With r²SCAN shifted to the HSE06 gap, we obtain for RaMnS₃ [P6₃/mmc, No. 194] an index of refraction at 589 nm for light polarized perpendicular to the c-axis of 3.23 and a n (E ∥ c, λ = 589 nm) of 4.28.
Calculations on C8H11Cl2O2PPd [P-1] with r²SCAN+rVV10 shifted to the HSE06 gap yield an index of refraction at 20° to the a-axis for a wavelength of 589 nm of 1.74, a n(589 nm) at 38° from the b axis of 1.83 and a RI at 589 nm (48° from the c axis) of 1.95.
With r²SCAN+U+rVV10 shifted to the HSE06 gap, we obtain for MoF₄ [P1, No. 1] a RI at 589 nm (21° from the c axis) of 1.74, a n(589 nm) at 12° from the b axis of 1.75 and a n (E ∥ a, λ = 589 nm) of 1.81.
Calculations on Rb₃MnGe₂Br₉ [P3̄m1, No. 164] with r²SCAN+U+rVV10 shifted to the HSE06 gap yield an index of refraction at 589 nm for light polarized perpendicular to the c-axis of 2.43 and a n (E ∥ c, λ = 589 nm) of 2.45.
With r²SCAN shifted to the HSE06 gap, we obtain for Ag₂InBSe₄ [I4̄, No. 82] an index of refraction at 589 nm for light polarized perpendicular to the c-axis of 3.14 and a n (E ∥ c, λ = 589 nm) of 3.09.
Calculations on K2TaBr6 [P21/c] with r²SCAN+rVV10 shifted to the HSE06 gap yield an index of refraction along b at a wavelength of 589 nm of 1.83, a RI at 589 nm (almost normal to the bc plane) of 1.85 and a RI at 589 nm (5° from the c axis) of 1.88.
With r²SCAN+rVV10 shifted to the HSE06 gap, we obtain for C₇H₂ClF₃O₂ [P2₁/c, No. 14] an index of refraction at 44° to the a-axis for a wavelength of 589 nm of 1.46, a RI at 589 nm (28° from the c axis) of 1.91 and an index of refraction along b at a wavelength of 589 nm of 2.01.
Calculations on CmPSe4 [P-1] with r²SCAN+rVV10 shifted to the HSE06 gap yield a RI at 589 nm (15° from the c axis) of 2.67, an index of refraction at 7° to the a-axis for a wavelength of 589 nm of 2.84 and a n(589 nm) at 18° from the b axis of 2.94.